HSE06 run on Sc3RuRh2Ga3 (P-62m) (remark: doubtful: it includes the strain energy of another functional's geometry) finished: E_form = -0.92 eV per atom
MACE-MPA-0 (machine-learned potential) run on Al1 In2 Sc3 (P4/mmm, No. 123) finished: E_form = -0.44 eV per atom